PbZn3TeSe3 (space group Pm) by HISS -> K0 45 GPa
C3 Ge7 (space group Imm2, orthorhombic) by GGA-PBEsol -> K0 112 GPa
Au3Ag2Sn (space group R32) by HSE -> K0 111 GPa
Mg1 Pb1 Y1 Zn2 (space group I4̄m2, tetragonal) by HSE -> K0 60 GPa
As1 Bi1 Lu2 (space group R3̄m, rhombohedral) by MACE-MPA-0 (machine-learned potential) -> K0 65 GPa
Al1 Ga1 S1 Se1 (space group Pm, monoclinic) by BLYP+D3(BJ) -> K0 40 GPa
Ag2 Hf1 (space group P4/nmm, tetragonal) by r²SCAN -> K0 111 GPa
Cd1 O6 P2 (space group P3̄1m, trigonal) by GGA-PBEsol -> K0 179 GPa
H4 Pd1 Sr2 (space group I4/mmm, tetragonal) by HSE -> K0 38 GPa
Ga1 Mn1 Sn1 (space group I4mm, tetragonal) by MACE-MPA-0 (machine-learned potential) (remark: not the ground state; doubtful: it relaxed to a cell whose proportions differ from the given one's by over 8%) -> K0 55 GPa
Mo1 Rh1 W6 (space group Cmmm, orthorhombic) by GGA-PBEsol -> K0 310 GPa
SrCaCu2Ga2 (space group P-3m1) by GGA-PBEsol -> K0 53 GPa
Mo1 Nb3 S5 Se3 (space group P3m1, trigonal) by rVV10 -> K0 50 GPa
Mg3RhAg2 (space group P4/mmm) by PET-OMAD-S (machine-learned potential) -> K0 79 GPa
Al2 Pt9 Sn1 (space group P3̄m1, trigonal) by HSE -> K0 242 GPa
B1 C1 K1 (space group P6₃/mmc, hexagonal) by GGA-PBEsol -> K0 125 GPa
Co1 Nb2 Pd3 (space group C2, monoclinic) by PET-OMat-S (machine-learned potential) -> K0 175 GPa
As1 B1 Si2 (space group I4̄2d, tetragonal) by GGA-PBEsol -> K0 111 GPa
In3 Mg1 Sr2 (space group Cm, monoclinic) by GGA-PBEsol -> K0 37 GPa
Cu3 Ga1 Ti2 (space group P4/mmm, tetragonal) by GGA-PBEsol -> K0 133 GPa
Li2SiTe3 (space group Cc) by GGA-PBEsol -> K0 22 GPa
Ta2 Ti1 W2 (space group I4mm, tetragonal) by MACE-MPA-0 (machine-learned potential) -> K0 196 GPa
Cr5 Ta1 (space group P6/mmm, hexagonal) by PET-OMat-S (machine-learned potential) -> K0 215 GPa
Fe1 Ge1 Rh1 Ru1 (space group F4̄3m, cubic) by GGA-PBEsol -> K0 238 GPa
Ge2 Ni2 Pd1 V1 (space group P4mm, tetragonal) by GGA-PBEsol -> K0 185 GPa
Ba1 Bi2 Mg2 (space group I4/mmm, tetragonal) by GGA-PBEsol -> K0 34 GPa
Cu5 Pt1 (space group P6̄2m, hexagonal) by GGA-PBEsol -> K0 184 GPa
Cl1 F1 Rb1 (space group I4/mmm, tetragonal) by PET-MAD-S 1.6 (machine-learned potential) -> K0 23 GPa
Cd5 S1 Se3 Te1 (space group Imm2, orthorhombic) by GGA-PBEsol -> K0 51 GPa
K3Na3H4F2 (space group Cm) by GGA-PBEsol -> K0 20 GPa
Se4 Sn1 Zr1 (space group C2/m, monoclinic) by rVV10 -> K0 35 GPa
RbNa2As (space group Fm-3m) by vdW-DF3-opt1 -> K0 23 GPa